Task: estimate the LDA result for NbV3Mo2Si4 (space group Amm2) (remark: doubtful: it includes the strain energy of another functional's geometry).
Answer: enthalpy of mixing ΔH_mix from the P4/mbm end members Nb2MoSi2 and V2MoSi2 17.17 meV/atom